First-principles data

We ran r2SCAN molecular dynamics on the recoil ejection of SiBr from the surface of H-passivated Si(100)-2×1 (one H on every dimer atom) after H-to-Br exchange at an areal density of 3.4 nm⁻² (1.18 nm² cell, 0 K, initial velocity along the outward normal given to the whole SiBr unit, which is anchored by 3 Si-Si bonds and whose Si sits 2.07 Å below the top atom) (remark: not checked against measurements; it's so stretched that it may come apart) and found that its est. post-escape outward K.E. of SiBr (recoil energy 19.03 eV) is 7.69 eV.